Q: What does MGGAC give for RbKI2BrCl (P1) (remark: doubtful)?
A: The directional harmonic mean hole mass ⟨1/m_h*⟩⁻¹ is 2.361 m₀.

Q: What does mBEEF give for Zr3Ca2O8 (C2/m) (remark: doubtful)?
A: The directional harmonic mean hole mass ⟨1/m_h*⟩⁻¹ is 2.189 m₀.

Q: What does DFT (LDA) give for CsRbNa4Cu2S4 (Cmmm)?
A: The directional harmonic mean hole mass ⟨1/m_h*⟩⁻¹ is 1.527 m₀ and the maximum zone-centre vibrational frequency of the computational cell is 448.3 1/cm.

Q: What does rVV10 give for Sn2HfS4Se2 (P-3m1)?
A: The directional harmonic mean hole mass ⟨1/m_h*⟩⁻¹ is 0.421 m₀, the VRH shear modulus G is 20.70 GPa, the Young's modulus (Voigt–Reuss–Hill average) is 52.14 GPa, the single-crystal elastic constant C11 is 115.5 GPa and the single-crystal elastic constant C12 is 29.26 GPa.

Task: estimate the r2SCAN+rVV10 result for In2LuKBr6 (R3) (remark: doubtful: it relaxed to a cell whose proportions differ from the given one's by over 8%).
Answer: directional harmonic mean hole mass ⟨1/m_h*⟩⁻¹ 2.454 m₀

Task: estimate the mTASK result for Sr3VAsO8 (R3m) (remark: doubtful).
Answer: directional harmonic mean hole mass ⟨1/m_h*⟩⁻¹ 2.506 m₀

Task: estimate the mBJ result for Sr6Se3TeS2 (C2/m).
Answer: directional harmonic mean hole mass ⟨1/m_h*⟩⁻¹ 0.610 m₀

Task: estimate the DFT (PBEsol) result for CuCsTe (P6_3/mmc).
Answer: directional harmonic mean hole mass ⟨1/m_h*⟩⁻¹ 0.174 m₀, VRH shear modulus G 18.20 GPa, Young's modulus (Voigt–Reuss–Hill average) 45.98 GPa, single-crystal elastic constant C11 72.44 GPa and single-crystal elastic constant C12 31.58 GPa

Task: estimate the TPSS result for Rb2AsCl5 (I4mm) (remark: doubtful).
Answer: directional harmonic mean hole mass ⟨1/m_h*⟩⁻¹ 2.909 m₀

Q: What does MS1 give for Ca3GeO5 (P-43m)?
A: The directional harmonic mean hole mass ⟨1/m_h*⟩⁻¹ is 2.231 m₀.

Q: What does WC give for Al2GaScN4 (Pmm2) (remark: doubtful)?
A: The directional harmonic mean hole mass ⟨1/m_h*⟩⁻¹ is 2.041 m₀.

Task: estimate the hybrid DFT (HSE06) result for Cu2HgSiSTeSe2 (Cm).
Answer: directional harmonic mean hole mass ⟨1/m_h*⟩⁻¹ 0.253 m₀ and mixing enthalpy with respect to Cm Cu2HgSiSSe3 and Cm Cu2HgSiSTe3 5.555 meV per atom

Task: estimate the r2SCAN+D3(BJ) result for BaCu2O4 (I41/a) (remark: doubtful).
Answer: directional harmonic mean hole mass ⟨1/m_h*⟩⁻¹ 4.081 m₀

Q: What does SCAN give for TiSiO4 (F-43m) (remark: doubtful)?
A: The directional harmonic mean hole mass ⟨1/m_h*⟩⁻¹ is 1.646 m₀.

Task: estimate the PBEsol+U result for MgBeZn2S4 (P3m1).
Answer: directional harmonic mean hole mass ⟨1/m_h*⟩⁻¹ 0.603 m₀

Q: What does HISS+SOC give for Bi2Ba5O2 (P4/mmm) (remark: doubtful: the gap is so narrow that the bands may be inverted)?
A: The directional harmonic mean hole mass ⟨1/m_h*⟩⁻¹ is 0.135 m₀.

Task: estimate the DFT (PBEsol) result for BiSO (I4/mmm) (remark: doubtful: the gap is so narrow that the bands may be inverted).
Answer: directional harmonic mean hole mass ⟨1/m_h*⟩⁻¹ 0.256 m₀

Q: What does DFT (PBEsol) give for CdRuBaH6 (Cm)?
A: The directional harmonic mean hole mass ⟨1/m_h*⟩⁻¹ is 1.519 m₀, the VRH shear modulus G is 25.51 GPa, the Young's modulus (Voigt–Reuss–Hill average) is 65.83 GPa, the VRH Poisson's ratio is 0.290 and the aggregate compressional wave velocity V_P is 3.912 km/s.

Q: What does DFT (PBEsol) give for YAlO3 (P21/m) (remark: doubtful)?
A: The directional harmonic mean hole mass ⟨1/m_h*⟩⁻¹ is 1.951 m₀.

Q: What does TASK give for Sr3S2Se (P-3m1)?
A: The directional harmonic mean hole mass ⟨1/m_h*⟩⁻¹ is 0.689 m₀.

Q: What does TASK give for Cs2Mg2Si2O7 (P-31m) (remark: doubtful)?
A: The directional harmonic mean hole mass ⟨1/m_h*⟩⁻¹ is 1.144 m₀.

Q: What does DFT (r2SCAN) give for In2YKI3Cl3 (P1) (remark: doubtful)?
A: The directional harmonic mean hole mass ⟨1/m_h*⟩⁻¹ is 1.018 m₀.

Q: What does DFT (LDA) give for SnCeO4 (P4/nmm) (2 + 2 superlattice)?
A: The directional harmonic mean hole mass ⟨1/m_h*⟩⁻¹ is 1.285 m₀.

Q: What does DFT (r2SCAN) give for ZrAg3Y3Te8 (R-3m)?
A: The directional harmonic mean hole mass ⟨1/m_h*⟩⁻¹ is 0.256 m₀.

Q: What does rMS-RPBEl give for Hg2Ag2P2Se3S5 (P1)?
A: The directional harmonic mean hole mass ⟨1/m_h*⟩⁻¹ is 0.774 m₀.

Q: What does DFT (r2SCAN) give for GaIn2Sc3N6 (Amm2)?
A: The directional harmonic mean hole mass ⟨1/m_h*⟩⁻¹ is 0.643 m₀.

Task: estimate the DFT (r2SCAN) result for Al4NP3 (P-4m2).
Answer: directional harmonic mean hole mass ⟨1/m_h*⟩⁻¹ 0.399 m₀

Q: What does DFT (LDA) give for Al2Ag2Se3Te (C2)?
A: The directional harmonic mean hole mass ⟨1/m_h*⟩⁻¹ is 0.311 m₀.

Q: What does DFT (PBEsol) give for Cs2AuBr (Fm-3m)?
A: The directional harmonic mean hole mass ⟨1/m_h*⟩⁻¹ is 1.359 m₀, the VRH shear modulus G is 9.43 GPa, the Young's modulus (Voigt–Reuss–Hill average) is 23.39 GPa, the single-crystal elastic constant C11 is 27.77 GPa and the single-crystal elastic constant C12 is 8.61 GPa.

Task: estimate the WC result for Pb2KRbS3 (Cm).
Answer: directional harmonic mean hole mass ⟨1/m_h*⟩⁻¹ 0.494 m₀

Task: estimate the r2SCAN+D3(BJ)-ATM result for Rb2GeF2Cl4 (I4/mmm) (remark: doubtful).
Answer: directional harmonic mean hole mass ⟨1/m_h*⟩⁻¹ 1.352 m₀

Task: estimate the rev-vdW-DF2 result for Ga5Al2P4As3 (R3m).
Answer: directional harmonic mean hole mass ⟨1/m_h*⟩⁻¹ 0.188 m₀